Crystal & System & Functional & Remark & ⁶⁷Zn quadrupole coupling constant (C_Q) [MHz] \\
\hline
amorphous In-Zn oxide (In:Zn = 1:1) & Zn atom (bonded to 4 O at 1.86 to 2.05 Å), defect-free, quenched sample 1 & LAK on r2SCAN geometries & such values missed their lab check; a learned potential made the glass & -18.5 \\
amorphous Ga-Zn oxide (Ga:Zn = 1:5) & Zn atom (bonded to 4 O at 1.88 to 2.07 Å), defect-free, quenched sample 2 & LAK on r2SCAN geometries & such values missed their lab check; a learned potential made the glass & -16.2 \\
a-In–Ga–Zn–O with cation ratio In:Ga:Zn = 2:2:1 & Zn atom (bonded to 4 O at 1.91 to 2.13 Å), non-defective cell, melt-quench realization 5 & LAK on r2SCAN geometries & such values missed their lab check; a learned potential made the glass & -20.8 \\
amorphous InGaZnO4 (a-InGaZnO4) & Zn atom (bonded to 4 O and 1 H; to 4 O without the defect; 2.12 Å from the defect) at interstitial H (charge -1; as H on metal; nearest metals In at 1.9 Å, Zn at 2.1 Å, Ga at 2.1 Å, Zn at 2.3 Å and In at 3.1 Å) & HSE06 on r2SCAN geometries & such values missed their lab check; a learned potential made the glass; usually not the lowest form at this charge & 20.0 \\
a-InZnO (In:Zn = 5:1) & Zn atom (bonded to 5 O; 3.11 Å from the defect) at interstitial H (charge -1; as a hydroxyl; nearest metals In at 2.6 Å, In at 2.7 Å, In at 2.8 Å, In at 2.9 Å and In at 2.9 Å) & LAK on r2SCAN geometries & such values missed their lab check; a learned potential made the glass; it may ionize in a larger cell; metals trap two of the electrons, and in HSE06 such forms are almost never as stable as charge +1; includes a lasting rearrangement of the glass & 30.2 \\
a-In–Ga–Zn–O with cation ratio In:Ga:Zn = 3:1:2 & Zn atom (bonded to 5 O; 3.75 Å from the defect) at interstitial H (charge -1; as a hydroxyl; nearest metals In at 2.4 Å, In at 2.5 Å, Ga at 2.6 Å, Zn at 2.7 Å and Zn at 2.8 Å) & HSE06 on r2SCAN geometries & such values missed their lab check; a learned potential made the glass; metals trap two of the electrons, and in HSE06 such forms are almost never as stable as charge +1; the sign means little, as η is near 1 & 6.7 \\
a-InZnO (In:Zn = 1:3) & Zn atom (bonded to 4 O at 1.90 to 2.12 Å), non-defective cell, melt-quench realization 4 & LAK on r2SCAN geometries & such values missed their lab check; a learned potential made the glass & 24.4 \\
a-In–Ga–Zn–O with cation ratio In:Ga:Zn = 2:1:2 & Zn atom (bonded to 6 O; 2.97 Å from the defect) at interstitial H (charge +1; as a hydroxyl; nearest metals Ga at 2.3 Å, Ga at 2.3 Å, Zn at 2.7 Å, In at 2.8 Å and Zn at 3.0 Å) & HSE06 on r2SCAN geometries & such values missed their lab check; a learned potential made the glass & 7.5 \\